First-principles data

Crystal & Functional & Remark & Reaction enthalpy at 298 K [eV] \\
\hline
reaction WH2Cp2(g) + 10 O2(g) → W(s) + 10 CO2(g) + 6 H2(g) & ωB97M-V with measured sublimation enthalpies & this method missed its lab check & -42.71 \\
reaction MoCp2Cl2(g) + 1/2 Si2H6(g) → Mo(s) + 2 CpH(g) + SiCl2(g) + 1/2 H2(g) & ωB97M-V with measured sublimation enthalpies & this method missed its lab check & 0.20 \\